compound & space group & functional & calculated band gap [eV] \\
\hline
TiV$_{2}$O$_{7}$ & Pa$\bar{3}$ & DD-RSH-CAM & 4.90 \\